SrAuP (space group P-6m2, No. 187) by PET-OMAD-S (machine-learned potential) -> enthalpy of formation -0.92 eV atom⁻¹
K2BaMgP2 (space group P-4m2, No. 115) by PET-MAD-S 1.6 (machine-learned potential) -> enthalpy of formation -0.67 eV atom⁻¹
NaAlSiSe4 (space group I-4) by r²SCAN+D3(BJ)+SOC -> enthalpy of formation -0.91 eV atom⁻¹
TiAg2 (space group P4/nmm, No. 129) by DFT (LDA) -> enthalpy of formation -0.05 eV atom⁻¹